First-principles data

formula; space group; functional; log moment slope with log volume; hydrostatic bulk modulus [GPa]
Mg3Fe3O8; No. 166; r²SCAN+U; 0.23; 168